Calculated properties

LaYPd2 (P4/mmm, #123) | PET-OMat-S (machine-learned potential) | formation energy -0.8 eV/atom
Rb2MoCl4Br2 (I4/mmm) | HISS | theoretical band gap 2.2 eV
YNiBi (P63/mmc, #194) | PET-OMat-S (machine-learned potential) | formation energy -0.5 eV/atom
RbNa2AgS2 (Pnnm, #58) | SevenNet-l3i5 (machine-learned potential) (remark: doubtful: it relaxed to a cell whose proportions differ from the given one's by over 8%) | shear modulus (Hill average) 5.37 GPa | Young's modulus (Hill average) 14.45 GPa | highest zone-centre vibration of the computed cell 348.2 cm⁻¹ | Poisson's ratio (Hill average) 0.345 | longitudinal speed of sound in a polycrystal 2.800 km/s | transverse speed of sound in a polycrystal 1.363 km/s
VHf2S2Se4 (C2, #5) | rVV10 | formation energy -1.1 eV/atom
PbZn3O4 (P-4m2, #115) | vdW-DF2 | hole mass (harmonic mean over directions) 2.302 m_e
Ti2Mo2Cu (I4/mmm, #139) | rMS-RPBEl | volume 15 Å³/atom
HfZrO4 (I-4m2, #119) | WC | theoretical band gap 4.0 eV
Y2IrSi (Amm2) | DFT-PBEsol | lowest optical phonon at the zone centre (negative if imaginary) 91.93 cm⁻¹
NaHClBr (Cm, #8) | PET-OMAD-S (machine-learned potential) (remark: without LO-TO splitting) | highest zone-center phonon 1242 cm-1
SiO2 (I-42d, #122), +3% strain along [110], no Poisson relaxation | DFT-PBEsol | lowest optical phonon at the zone centre (negative if imaginary) 110.6 cm⁻¹ | mean electronic relative permittivity 2.205 | long-wavelength refractive index (mean over directions) 1.485 [lab value: unstrained SiO2 (amorphous, fused silica): refractive index 1.459 (fiber); unstrained SiO2 (phase not stated): electronic permittivity 2.3 (square of refractive index)]
Y2HfO3 (I4/mmm, #139) | DFT-PBEsol | volume 13 Å³/atom